First-principles data

tetragonal GeSb2Te4 (I-4m2, #119), P = 1 GPa
functional: PBE
relative volume change: -2.381 %

trigonal AgSbOTe (P3m1, #156), P = 2 GPa
functional: PBE+D3(BJ)
relative volume change: -4.077 %

trigonal Hf2SSe2Te (P3m1, #156), P = 1.5 GPa
functional: PBE+D3(BJ)
relative volume change: -3.784 %

rhombohedral CaB2SnO6 (R-3, #148), P = 3 GPa
functional: PBEsol
relative volume change: -2.381 %

tetragonal YSc4GaN6 (yttrium scandium gallium nitride) (P4mm, #99), P = 3 GPa
functional: PBEsol
relative volume change: -1.542 %

tetragonal Sr2TiHfO6 (strontium titanium hafnium oxide) (P4/mmm, #123), P = 3 GPa
functional: PBE
relative volume change: -1.751 %

1:2 ordered perovskite Ba3MgNb2O9, P = 7.5 GPa
functional: r2SCAN
relative volume change: -4.578 %

hexagonal Si2CGe (P-6m2, #187), P = 2 GPa
functional: rev-vdW-DF2
relative volume change: -11.04 %

trigonal Mg3SSeTe (P3m1, #156), P = 1 GPa
functional: PBE
relative volume change: -2.204 %

rhombohedral BaAl2HfO6 (barium aluminum hafnium oxide) (R32, #155), P = 3 GPa
functional: PBE
relative volume change: -1.846 %

ScNbO4 (P-4m2), at 2 GPa
functional: PBE
relative volume change: -1.220 %

rhombohedral Li2MnV3O8 (lithium manganese vanadium oxide) (R3m, #160), P = 2 GPa
functional: PBE
relative volume change: -1.484 %